Formula	Space group	System	Theory	Remark	Substitutional energy [eV]
Zr₅AlSn₃	P6₃/mcm, hexagonal	boron incorporated on the aluminum sublattice, site fraction 1/4	SG4	-	-0.34
VCo3	Pm-3m	Sb substituting for Co, 1 in 24	PET-OMat-S (machine-learned potential)	-	0.89
CoCuF6	R-3	Fe substituting for Co, 1 in 4	DFT-PBEsol	doubtful	-1.96
Ta₂NbAl₉	I4/mmm, tetragonal	silicon incorporated on the aluminum sublattice (site 4 of 4), site fraction 1/36	DFT-r2SCAN	-	0.51